Computed values

r2SCAN predicts that W<sub>50</sub>Zr<sub>50</sub> glass (remark: a learned potential made the glass; this method failed its lab check) has a total thermal conductivity at 300 K of 5.46 W/(m K), an electronic thermal conductivity at 300 K of 4.92 W/(m K) and a vibrational thermal conductivity at 300 K of 0.55 W/(m K).